Calculated properties

r2SCAN meta-GGA predicts that Cu migration by the interstitial mechanism in MoSi2 (I4/mmm) has a Q_Bader(Cu), lowest-energy state of -1.85 e, a magnetic moment of Cu in the lowest-energy state of 0.0 Bohr magnetons, a relaxation volume Ω_rel of the lowest-energy state of 16.8 Å3, a closest Cu-Si contact in the lowest-energy structure of 2.09 Å and a closest Cu-Mo contact in the lowest-energy structure of 2.58 Å.